compound	symmetry	system	method	remark	result	experiment
CoPt4Ni3Si8	Pm	+0.8% uniaxial strain along [001]	PBE	-	length of lattice vector a 5.385 Å; lattice constant b 3.458 Å; cell length c 11.82 Å; ρ 9.354 g/cm³; average nearest-neighbor distance 2.348 Å; shortest bond length from Ni to its first coordination sphere 2.254 Å	-
MnCsCl₃	R-3m	uniaxial strain ε = +3% along [1-100]	PBEsol	not the ground state	length of lattice vector a 7.352 Å; cell length c 26.81 Å; ρ 3.572 g/cm³; average nearest-neighbor distance 2.714 Å; shortest bond length from Mn to its first coordination sphere 2.491 Å; d_max from Mn to its first coordination shell 2.543 Å	unstrained MnCsCl3 (MnCsCl3 I (rhombohedral, 9-layer), R-3m): density = 3.48 g/cm³ (immersion); unstrained MnCsCl3 (MnCsCl3-I, rhombohedral, R-3m): a = 7.288, c = 27.44 Å
Zn₅AgNi₄	P4/mmm	uniaxial strain ε = -1.5% along [110]	PBE	-	length of lattice vector a 2.721 Å; cell length c 17.33 Å; ρ 8.666 g/cm³; average nearest-neighbor distance 2.529 Å; shortest bond length from Ag to its first coordination sphere 2.721 Å; d_max from Ag to its first coordination shell 2.884 Å	-
SnGe₂	P-6m2	-	PBE	-	length of lattice vector a 4.272 Å; cell length c 21.16 Å; ρ 5.243 g/cm³; average nearest-neighbor distance 2.567 Å; shortest bond length from Ge to its first coordination sphere 2.498 Å; d_max from Ge to its first coordination shell 2.698 Å	-